First-principles data

We ran r2SCAN meta-GGA on a Zr_Pt center in half-Heusler PtTiGe (site fraction 1/8) (remark: doubtful) and found that its ΔE_sub is 5.72 eV. We ran rVV10 on AlGa3Sn4Te4 [Pm] and found that its density is 5.008 g/cm³, its mean distance to the closest neighbouring atom is 2.712 Å, its a-axis lattice constant is 7.592 Å, its unit-cell parameter b is 4.388 Å, its lattice parameter c is 12.42 Å and its lattice parameter β (conventional cell) is 101.7 deg. When an Al_Au^{0} center (5-fold site) in AlZn4Au3Ca2 [#115] (periodic cell with 30 atoms) is calculated with SCAN+rVV10, the density of states within about 0.4 eV of the Fermi energy is 0.402 states/eV per atom. We ran DFT-LDA on a Sn_W center in Rh3W [#194] (16.7% Sn doping) and found that its density of states within about 0.4 eV of the Fermi energy is 0.715 states/eV per atom. We ran HSE06 hybrid DFT on the (110) surface plane of ZnAg5Mg4 [#123] (6.9 Å thick film) and found that its workfunction is 4.05 eV. When NiCoHf2Si2 [#160] is calculated with PBEsol+DMFT, the largest paramagnetic-state d-shell local moment at long times is 0.313 Bohr magnetons and the largest unscreened (instantaneous) d-shell local moment is 1.390 Bohr magnetons. When Ni3V2 [#63] is calculated with PBEsol+DMFT, the largest paramagnetic-state d-shell local moment at long times is 0.604 Bohr magnetons, the largest unscreened (instantaneous) d-shell local moment is 1.996 Bohr magnetons and the mass enhancement factor is 1.647. When PtPd5Y2Si [#8] is calculated with PET-MAD-S 1.6 (machine-learned potential), the VRH shear modulus G is 43.72 GPa, the modulus of elasticity (Hill average) is 118.7 GPa, the largest normal-mode wavenumber at the simulation cell's Brillouin-zone center is 442.4 cm^-1, the Poisson's ratio (Voigt–Reuss–Hill average) is 0.357, the longitudinal wave velocity of the polycrystalline aggregate is 4.485 km s⁻¹ and the S-wave velocity of the polycrystalline material is 2.114 km s⁻¹. When a Cd_Pd center (site 2 of 4) in Sn2NiPd9 [#123] (5.56% Cd doping) is calculated with DFT (PBEsol), the density of states within about 0.4 eV of the Fermi energy is 0.924 states/eV per atom, the spin polarisation of the electronic states near the Fermi level is -25.78 % and the largest local magnetic moment (spin contribution) is 0.734 Bohr magnetons. We ran r2SCAN meta-GGA on Au substituting for Cu (site 2 of 2) in Cu3Sn [I4/mmm] (1 in 24) and found that its density of states within about 0.4 eV of the Fermi energy is 0.260 states/eV per atom. We ran LDA+U on a vanadium substitutional on silicon (site 2 of 2) in SiO2 [#72] (site fraction 1/12) and found that its computed gap between the highest occupied and lowest unoccupied levels is 1.603 eV. When Sn2Cu [#225] is calculated with BEEF-vdW (remark: doubtful), the density of states within about 0.2 eV of the Fermi energy is 0.504 states/eV per atom and the mean carrier speed at the Fermi energy is 10.78 10⁵ m/s.